| Compound | Symmetry | Case | Method | Remark | Substitution energy [eV] |
|---|---|---|---|---|---|
| B20 ReSi | - | cadmium substitutional on rhenium, 1 out of 16 | DFT (PBE) | doubtful: it includes the strain energy of another functional's geometry | 2.32 |
| GaInN2 | R-3m | Si substituting for In, 1 in 7 | DFT (PBE) | doubtful | -1.61 |
| HfMoC2 | P-3m1 | Zr substituting for Hf, 1 in 9 | DFT (PBE) | - | 0.18 |
| Na4HgP2 | R-3m | C substituting for P, 1 in 8 | PET-OMat-S (machine-learned potential) | - | 4.45 |
| In2Ga2Se3Te | P1 | P substituting for Se (site 1 of 3), under +1% of biaxial strain in the (100) plane (on the ordered crystal's own axes), 1 in 12 | r2SCAN+rVV10 | - | 1.51 |
| SiO2 | I-4 | Ge substituting for Si, 1 in 12 | DFT-LDA | doubtful: it includes the strain energy of another functional's geometry | 3.98 |
| RbKCl2 | P4/mmm | Sr substituting for K, 1 in 8 | DFT-LDA | - | 0.92 |
| trigonal CrTi₂N₃ | P3̄m1, No. 164 | tungsten substitutional on chromium, 1 out of 4 | r2SCAN meta-GGA | doubtful: it includes the strain energy of another functional's geometry | 1.74 |
| orthorhombic ordered PbHf₀.₅Ti₀.₅O₃ | Amm2, No. 38 | zirconium substitutional on hafnium, 1 out of 4 | MACE-MPA-0 (machine-learned potential) | - | 0.76 |
| tetragonal ordered Ge₀.₁₂₅Si₀.₈₇₅ | P4̄2m, No. 111 | phosphorus substitutional on germanium, biaxial ε∥ = -2.25% on (001), doping level 1/4 | SevenNet-0 (machine-learned potential) | - | -0.38 |
| trigonal ordered Ta₁.₅Nb₁.₅CB₂ | P3̄m1, No. 164 | oxygen substitutional on carbon, 1 out of 6 | SevenNet-l3i5 (machine-learned potential) | - | -1.47 |
| hexagonal Au₅Ba | P6/mmm, No. 191 | calcium substitutional on barium, 1 out of 6 | MACE-MPA-0 (machine-learned potential) | - | 0.19 |
| tetragonal Co₃Rh₃MoTi | P4mm, No. 99 | ruthenium substitutional on cobalt (next to 4 Co, 4 Mo and 4 Rh), 1 out of 12 | DFT (PBEsol) | - | 0.16 |
| monoclinic Nb₅TaAs₃P₃ | C2, No. 5 | selenium substitutional on phosphorus (next to 6 Nb), 1 out of 9 | PET-OMat-S (machine-learned potential) | - | 0.57 |
| TaNbWP3 | P3m1 | V substituting for Ta, 1 in 4 | optB86b-vdW | doubtful: it includes the strain energy of another functional's geometry | 0.32 |
| trigonal MoTaS₃Se | P3m1, No. 156 | antimony substitutional on sulfur (site 1 of 3), 1 out of 12 | r2SCAN+D3(BJ) | - | 2.74 |